Simulation summary

With HSE06 on r²SCAN geometries, we obtain for a Zn atom (neighbours O at 1.94, 1.98, 2.02 and 2.06 Å; nearest metal Zn at 2.64 Å; 3.96 Å from the defect) at an O vacancy holding two H (charge +1; as two H on metals; the missing O was bonded to 1 In and 3 Zn; nearest metals In at 1.9 Å, Zn at 2.1 Å, Zn at 2.2 Å, Zn at 2.4 Å and In at 3.3 Å) in amorphous indium zinc oxide with an atomic In:Zn ratio of 1:3 (remark: a learned potential made the glass; the structure isn't a minimum in HSE06; this form is never the stable one in HSE06) a s-orbital spin population in the atom's PAW sphere of -0.003 electrons, a p-orbital spin population in the atom's PAW sphere of 0.000 electrons and a local d spin magnetization in the PAW sphere of 0.008 electrons.

With LAK on r²SCAN geometries, we obtain for an In atom (neighbours O at 2.12, 2.19, 2.26 and 2.39 Å; H at 2.16 Å; nearest metal Ga at 2.95 Å; 2.16 Å from the defect) with the most spin in its sphere at an O vacancy holding one H (charge 0; as H on metal; the missing O was bonded to 1 In, 1 Ga and 1 Zn; nearest metals Zn at 1.9 Å, In at 2.2 Å, Ga at 2.9 Å, Zn at 3.3 Å and Zn at 3.7 Å) in non-crystalline In–Ga–Zn oxide with [In]:[Ga]:[Zn] = 1:3:2 (remark: a learned potential made the glass; this form is never the stable one in HSE06) a s-orbital spin population in the atom's PAW sphere of 0.094 electrons, a p-orbital spin population in the atom's PAW sphere of 0.072 electrons and a local d spin magnetization in the PAW sphere of 0.005 electrons.

With LAK on r²SCAN geometries, we obtain for an In atom (neighbours O at 2.11, 2.12, 2.12, 2.17 and 2.21 Å; nearest metal Zn at 3.13 Å; 4.8 Å from the defect) at an O vacancy (charge +1; the missing O was bonded to 1 In, 1 Ga and 2 Zn; nearest metals Ga at 1.9 Å, In at 2.2 Å, Zn at 2.4 Å, Zn at 2.6 Å and Ga at 3.4 Å) in amorphous InGaZnO4 generated with a cooling rate of 270 K/ps (remark: a learned potential made the glass; this form is never the stable one in HSE06) a s-orbital spin population in the atom's PAW sphere of 0.001 electrons, a p-orbital spin population in the atom's PAW sphere of 0.001 electrons and a local d spin magnetization in the PAW sphere of 0.001 electrons.

Calculations on an In atom (neighbours O at 2.08, 2.11, 2.11, 2.11 and 2.35 Å; nearest metal Ga at 3.17 Å; 2.85 Å from the defect) at an O vacancy holding two H (charge +1; as two H on metals; the missing O was bonded to 1 In and 3 Ga; nearest metals Ga at 2.1 Å, Ga at 2.3 Å, In at 2.3 Å, Ga at 2.9 Å and In at 3.6 Å) in amorphous In-Ga oxide (In:Ga = 1:5) with HSE06 on r²SCAN geometries (remark: a learned potential made the glass; the structure isn't a minimum in HSE06; this form is never the stable one in HSE06) yield a s-orbital spin population in the atom's PAW sphere of -0.002 electrons, a p-orbital spin population in the atom's PAW sphere of -0.002 electrons and a local d spin magnetization in the PAW sphere of -0.001 electrons.

Calculations on a Ga atom (neighbours O at 1.79, 1.83, 1.89 and 1.89 Å; nearest metal Ga at 3.00 Å; 4.53 Å from the defect) at an O vacancy holding one H (charge 0; as H on metal; the missing O was bonded to 2 Ga and 1 Zn; nearest metals Ga at 1.8 Å, Ga at 2.0 Å, Zn at 2.4 Å, Ga at 3.1 Å and Ga at 3.1 Å) in amorphous gallium zinc oxide with an atomic Ga:Zn ratio of 5:1 with r²SCAN (remark: a learned potential made the glass; this form is never the stable one in HSE06) yield a s-orbital spin population in the atom's PAW sphere of 0.003 electrons, a p-orbital spin population in the atom's PAW sphere of 0.004 electrons and a local d spin magnetization in the PAW sphere of 0.001 electrons.

Calculations on a Ga atom (neighbours O at 1.80, 1.86, 1.89, 1.90 and 2.17 Å; nearest metal Zn at 2.84 Å; 2.58 Å from the defect) at interstitial H (charge 0; as H on metal; nearest metals Zn at 1.8 Å, Ga at 2.6 Å, Ga at 2.7 Å, Ga at 2.9 Å and Zn at 3.1 Å) in non-crystalline In–Ga–Zn oxide with [In]:[Ga]:[Zn] = 2:3:1 with HSE06 on r²SCAN geometries (remark: a learned potential made the glass; this form is never the stable one in HSE06) yield a s-orbital spin population in the atom's PAW sphere of -0.002 electrons, a p-orbital spin population in the atom's PAW sphere of -0.003 electrons and a local d spin magnetization in the PAW sphere of -0.001 electrons.

Calculations on a Zn atom (neighbours O at 1.95, 1.95 and 1.98 Å; nearest metal Zn at 2.65 Å; 1.37 Å from the defect) with the most spin in its sphere at an O vacancy (charge +1; the missing O was bonded to 1 Ga and 3 Zn; nearest metals Zn at 1.4 Å, Zn at 2.1 Å, Zn at 2.2 Å, Ga at 2.3 Å and Zn at 3.4 Å) in amorphous gallium zinc oxide with an atomic Ga:Zn ratio of 1:5 with r²SCAN (remark: a learned potential made the glass; this form is never the stable one in HSE06) yield a s-orbital spin population in the atom's PAW sphere of 0.067 electrons, a p-orbital spin population in the atom's PAW sphere of 0.068 electrons and a local d spin magnetization in the PAW sphere of 0.004 electrons.

Calculations on an O atom (neighbours Ga at 1.82 Å (which has 3 O), Zn at 1.96 Å (5 O), Zn at 2.04 Å (4 O); 3.03 Å from the defect) at an O vacancy (charge +1; the missing O was bonded to 1 Ga and 2 Zn; nearest metals Zn at 1.4 Å, Ga at 1.8 Å, Zn at 3.0 Å, Zn at 3.3 Å and Ga at 3.4 Å) in amorphous gallium zinc oxide with an atomic Ga:Zn ratio of 1:2 with HSE06 on r²SCAN geometries (remark: a learned potential made the glass; this form is never the stable one in HSE06) yield a s-orbital spin population in the atom's PAW sphere of 0.005 electrons and a p-orbital spin population in the atom's PAW sphere of 0.056 electrons.